{"formula": "the aqueous cleavage of the Ge-H bond of GeH(GeH3)2-H (a cluster model of germanium) by water", "case": "6 further explicit waters, in pure water, direct path with no adduct", "xc": "r2SCAN-D4/SMD//B3LYP-D4", "remark": "this method missed its lab check", "Gibbs free energy of the reactant complex relative to the separated reactants at 25 °C [kJ mol⁻¹]": 21.8, "Gibbs free energy of activation for Ge–O bond formation, Ge–H bond cleavage and H transfer at 25 °C relative to the separated reactants [kJ mol⁻¹]": 176.1, "Gibbs energy ΔG of the post-reactive complex relative to the reactants at infinite separation (25 °C) [kJ mol⁻¹]": 16.9}
{"formula": "aqueous reaction of OH⁻ with [B(OH)F2-OSiH3]⁻ (a cluster representing borosilicate glass) that breaks the B–O bond", "case": "3 further explicit waters, etchant at 1 mol/L, dissociative path", "xc": "r2SCAN-D4/SMD//B3LYP-D4", "remark": "this method missed its lab check; continuum solvation is poor at so high a charge", "Gibbs energy of activation at 25 °C taken as the largest increase from the reactants or any preceding minimum [kJ mol⁻¹]": 80.7, "lg(k/s⁻¹) per bond from Eyring theory at 25 °C and c(etchant) = 1 mol/L": -1.3}
{"formula": "pristine Cu(111)", "case": "CF3COOH adsorbed, 0.88 nm² cell", "xc": "transition-state theory on r2SCAN+rVV10", "molecular desorption activation energy from the local Arrhenius slope at 250 °C [eV]": 0.51, "log₁₀ of the Arrhenius prefactor for desorption of the intact molecule, in s⁻¹, at 250 °C": 16.8, "150 °C rate constant for desorption as the intact molecule, as log10(k/s⁻¹)": 10.7, "250 °C rate constant for desorption as the intact molecule, as log10(k/s⁻¹)": 11.9, "350 °C rate constant for desorption as the intact molecule, as log10(k/s⁻¹)": 12.7}
{"formula": "F in place of one Al atom in the top plane of the Al-terminated θ-CuAl2(001) surface", "case": "F relaxes off the site", "xc": "BEEF-vdW on rescaled rev-vdW-DF2 geometries", "remark": "the same calculation in rev-vdW-DF2 missed its lab check on pure metals; metastable, as the impurity lies lower away from the site", "F-for-Al substitutional energy with μ(F) = E(HF, gas) − ½E(H2, gas) and μ(Al) = E(solid Al) per atom [eV]": -1.45, "seg. energy (ref. like site at depth 4.7 Å, negative favors this site) [eV]": -1.77}
{"formula": "C at the Σ11 (113)[1-10] symmetric tilt grain boundary in fcc Rh", "case": "interstitial, 8.35 solute atoms per nm²", "xc": "LAK + Landauer transport", "remark": "the same calculation in r2SCAN missed its lab check on pure metals' clean boundaries", "change in specific resistance relative to the clean grain boundary [fΩ m²]": 0.241, "resistance-area product [fΩ m²]": 0.427, "mean probability of electron backscattering at the interface [%]": 50.4, "area-normalized Landauer conductance [×10¹⁵ S/m²]": 1.182}
{"formula": "transition state of the gas-phase oxidative addition Rh(C2H4)(acac) + NH3 → RhH(C2H4)(acac)(NH2)", "case": "singlet path; acac: acetylacetonate", "xc": "ωB97X-D3(BJ)", "magnitude of the imaginary vibrational frequency [cm⁻¹]": 826, "sum of Hirshfeld atomic charges Σq over the fragment from reactant 1 [e]": 0.13}
{"formula": "the reaction MoF5* → MoF4* + F* on Si-terminated Mo3Si(110)", "xc": "harmonic transition-state theory on r2SCAN+rVV10//rev-vdW-DF2", "remark": "the same calculation in rev-vdW-DF2 missed its lab check on barriers; a bond is so stretched that an adsorbate may be little more than its pieces; further bonds break past the saddle", "log10 kb (s⁻¹ per site, unit coverages) at 300 °C": 4.8}
{"formula": "Si(001)-supported HfO2/SiO2 containing Al dopants", "case": "Hf atom (bonded to 6 O at 1.99 to 2.23 Å; 0.4 Å into the amorphous SiO2 from the SiO2/HfO2 interface nearest the channel's lower face) in a stack", "xc": "PBEsol ΔSCF on HSE06 geometries", "remark": "atoms' shifts narrowly missed their lab check; one small model of the interface; a final state kept from drawing electrons into an empty level; the frozen core made Hf's shifts 21% too large in test molecules; includes this model's interface dipole", "ΔBE(Hf 4f) vs. the amorphous HfO2 interior mean [eV]": 0.14, "initial-state Hf 4f core-level shift with respect to the average line position inside the a-HfO2 [eV]": -0.08, "final-state contribution to the Hf 4f core-level shift relative to the mean line inside the amorphous HfO2 [eV]": 0.22}
{"formula": "Ni(CH3C(O)CHC(CH2)O)(acac) adsorbed on Ni/Si-terminated NiSi(111)", "case": "acac: acetylacetonate", "xc": "rev-vdW-DF2", "remark": "close to its periodic image, so may depend on the cell's size", "largest Ni-O bond length inside the adsorbate [Å]": 1.96, "largest C-O bond length inside the adsorbate [Å]": 1.44}
{"formula": "low-density amorphous InGaZnO4 (4.75 g/cm³)", "case": "O atom (neighbours Zn at 1.86 Å (which has 3 O), Zn at 1.90 Å (4 O), In at 2.16 Å (6 O); 2.95 Å from the defect) at an O vacancy holding one H (charge -1; as H on metal; the missing O was bonded to 1 In and 2 Ga; nearest metals Ga at 1.6 Å, Ga at 1.8 Å, In at 2.3 Å, Zn at 3.2 Å and Zn at 3.2 Å)", "xc": "r²SCAN", "remark": "not checked against measurements; a learned potential made the glass; metals trap two of the electrons, and in HSE06 such forms are almost never as stable as charge +1; without the cell's charged background, about 0.2 eV higher per unit of positive charge; with the core hole its sign may differ", "initial-state ΔBE(O 1s) vs. the O mean in the defect-free film [eV]": -0.41, "initial-state contribution to the O 1s binding energy shift, referenced to the same atom with no defect present [eV]": -1.00}
{"formula": "C2* → 2 C* on the Si-terminated CoSi2(111) surface", "xc": "rev-vdW-DF2", "remark": "the saddle has no imaginary mode on a rigid slab; the barrier may be too low, as DFT didn't follow the whole path", "r‡(C–C), breaking bond [Å]": 2.42, "net adsorbate charge at the transition state from Bader analysis [e]": -3.30, "ZPE correction to the forward barrier [eV]": -0.05}
{"formula": "dissociative electron capture by Si2H5Cl in the gas phase giving SiH2Cl + SiH3⁻", "case": "parent molecule: chlorodisilane", "xc": "CCSD(T)//ωB97X-D3(BJ)", "remark": "not checked against measurements", "thermodynamic threshold energy at 0 K [eV]": 1.87}